First-principles data

## rhombohedral InZn$_2$AgSc$_4$ (space group R-3m, No. 166)
HSE12s results
density of states within about 0.4 eV of the Fermi energy: 0.548 states/eV per atom

## cubic AlV$_6$Ge (space group Pm-3, No. 200), neutral vanadium-on-Ge antisite, 32-atom simulation cell
DFT-r2SCAN results
density of states within about 0.4 eV of the Fermi energy: 1.177 states/eV per atom
spin polarisation in the vicinity of the Fermi level: -8.64 %
net magnetic moment of the simulation cell (spin only): 7.186 μ_B
largest atomic spin magnetic moment: 0.388 μ_B

## tetragonal NiLaO$_2$ (space group P4/mmm, No. 123), K$_{La}$, 1-in-8 replacement
DFT-PBEsol results
density of states within about 0.4 eV of the Fermi energy: 0.298 states/eV per atom
net magnetic moment of the simulation cell (spin only): 2.661 μ_B
largest atomic spin magnetic moment: 0.296 μ_B

## MnGa4 (space group R-3m), As substituting for Mn, 1 in 6
HISS results
density of states within about 0.4 eV of the Fermi energy: 0.280 states/eV per atom
spin polarisation in the vicinity of the Fermi level: -0.44 %
net magnetic moment of the simulation cell (spin only): 3 μ_B
largest atomic spin magnetic moment: 3.334 μ_B

## tetragonal Au$_4$MgBa$_2$Ge$_3$ (space group P-4m2, No. 115), neutral Mg$_{Au}$ (site 3 of 3), 30-atom simulation cell
DFT-r2SCAN results
density of states within about 0.4 eV of the Fermi energy: 0.431 states/eV per atom

## Mg6AuBi2 (space group P-62m), neutral Mg-on-Bi antisite, 27-atom cell
DFT (LDA) results
density of states within about 0.4 eV of the Fermi energy: 0.303 states/eV per atom

## orthorhombic ordered Hf$_{0.25}$Zr$_{0.75}$Co (space group Pmmm, No. 47)
r²SCAN+rVV10 results
density of states within about 0.4 eV of the Fermi energy: 1.105 states/eV per atom

## CaHf2Ir2 (space group Fmmm)
DFT-r2SCAN results
density of states within about 0.4 eV of the Fermi energy: 0.587 states/eV per atom